DFT results

rev-vdW-DF2 predicts that InMe3 adsorbed on W(110), with half a layer of O in threefold hollows (2×1) (coverage 0.88 per nm², reacted: split into InCH3 (on W) and 2 × CH3 (on W), 2 In-C bonds opened) (remark: not checked against measurements; other products may be lower) has an adsorption energy of the reacted state relative to the gas-phase molecule (negative if exothermic) of -2.13 eV. r²SCAN gives the N_{O}–H_{i} complex in alpha-quartz SiO2 (charge +1, C1 symmetry, atom: the defect's N, with 1 H and 2 Si as neighbours) an ω_E (stiffest axis, all other atoms clamped) of 974 cm-1, a ν̃_E (intermediate-stiffness axis, all other atoms fixed) of 821 cm-1 and an Einstein-oscillator wavenumber ν̃_E for one atom vibrating along its axis of smallest force constant in an otherwise rigid lattice of 420 cm-1. rev-vdW-DF2 predicts that an ethylbenzene adlayer on Ru(0001) (1.59 nm² cell, PhEt: ethylbenzene) has an eΦ at an adsorbate coverage of 0.6 per nm² of 4.48 eV, a mean atoms-in-molecules (Bader) net charge per adsorbate at 0.6 per square nanometre of -0.33 e, an eΦ at an adsorbate coverage of 1.3 per nm² of 3.92 eV, a mean atoms-in-molecules (Bader) net charge per adsorbate at 1.3 per square nanometre of -0.42 e, an eΦ at an adsorbate coverage of 1.9 per nm² of 3.49 eV and a mean atoms-in-molecules (Bader) net charge per adsorbate at 1.9 per square nanometre of -0.50 e. r²SCAN gives an O atom (bonded to 2 In and 1 Ga; 3.70 Å from the defect) at an O vacancy (charge 0; the missing O was bonded to 2 In and 1 Ga; nearest metals In at 1.9 Å, In at 2.0 Å, Ga at 2.9 Å, Zn at 3.9 Å and Zn at 4.0 Å) in amorphous InGaZnO4 with a low mass density of 5.53 g cm⁻³ (remark: such values missed their lab check; a learned potential made the glass) a C_Q(¹⁷O) of 5.11 MHz and an asymmetry η_Q of the quadrupole coupling tensor of 0.22.